{"formula": "aqueous-phase scission of the gallium–arsenic bond in Ga(OH)₂(H₂O)-AsH₂ (a molecular model for GaAs) by the OH⁻ ion", "case": "no further explicit waters, etchant at 1 mol/L, hydrolysis", "xc": "ωB97M-V/SMD//B3LYP-D4", "remark": "this method missed its lab check; the metal has fewer neighbors than in many solids, so may react far more easily than its film; the metal may hold too few waters; with so few waters the barrier may be far off; ωB97M-V's barriers on metals are below measured ones", "continuum solvation correction ΔΔG_solv to the free-energy barrier at 25 °C [kJ mol⁻¹]": -1.4, "zero-point vibrational energy (ZPVE) contribution to the Gibbs energy of activation at 25 °C [kJ mol⁻¹]": 0.2, "thermal enthalpy contribution to ΔG‡ at 25 °C [kJ mol⁻¹]": -3.2, "entropic component of the activation free energy (−TΔS, 25 °C) [kJ mol⁻¹]": 7.9}